Hf5SiN8 in F-43m, cubic, neutral Hf monovacancy (4-fold site), cell size N_atoms = 28 by DFT-PBE (remark: doubtful: the moment doesn't fit the electron count, so bands are partly filled on this k-mesh) → net μ_spin per cell 2.296 μ_B, largest single-site spin moment (m_max) 0.318 μ_B
2H-MoS2 in P63/mmc, neutral Mo vacancy, 24-atom cell by PBE+D3(BJ) (remark: doubtful: the moment doesn't fit the electron count, so bands are partly filled on this k-mesh) → net μ_spin per cell 1.835 μ_B, largest single-site spin moment (m_max) 0.244 μ_B
vacancy-ordered double perovskite caesium hafnium iodide, neutral Cs monovacancy, cell size N_atoms = 36 by revPBE (remark: doubtful) → net μ_spin per cell 0.926 μ_B
Pb3ZrTi2O9 in P4mm, tetragonal, Bi dopant on a Pb site (site 3 of 3), substitution level 1/6 by TPSS (remark: doubtful) → net μ_spin per cell 0.156 μ_B, largest single-site spin moment (m_max) 0.105 μ_B
ordered In0.25Ga0.75Te0.25Se0.75 in P1, triclinic, Ge dopant on a Ga site (site 5 of 6), substitution level 1/12 by PBE+D3(BJ) (remark: doubtful) → net μ_spin per cell 0.096 μ_B, largest single-site spin moment (m_max) 0.011 μ_B
ordered In0.5Ga0.5P0.5As0.5 in P3m1, trigonal, Pb dopant on an In site, substitution level 1/9 by DFT-PBEsol (remark: doubtful) → net μ_spin per cell 0.248 μ_B, largest single-site spin moment (m_max) 0.027 μ_B
NiCO3 in R-3c, Zn substituting for Ni, 1 in 8 by DFT (LDA) → net μ_spin per cell 2 μ_B, largest single-site spin moment (m_max) 1.511 μ_B
Tl2CrMnCl6 in P4/mmm, tetragonal, O dopant on a Cl site (next to 2 Cr), doped with 16.7% oxygen by DFT-HSE06 → net μ_spin per cell 8 μ_B, largest single-site spin moment (m_max) 4.511 μ_B
ordered ZnS0.8Te0.2 in Cm, monoclinic, P dopant on a S site (site 2 of 4), substitution level 1/12 by TPSS (remark: doubtful) → net μ_spin per cell 0.203 μ_B, largest single-site spin moment (m_max) 0.037 μ_B
Ta3VO10 in Amm2, Hf substituting for Ta (site 3 of 3), 1 in 9 by DFT-PBEsol → net μ_spin per cell 1 μ_B, largest single-site spin moment (m_max) 0.196 μ_B
BeO in P42/mnm, neutral Be vacancy, 32-atom cell by DFT-r2SCAN → net μ_spin per cell 2 μ_B, largest single-site spin moment (m_max) 0.403 μ_B
β-lutetium orthoborate, Zn dopant on a B site, doped with 25% zinc by revPBE (remark: doubtful) → net μ_spin per cell 1 μ_B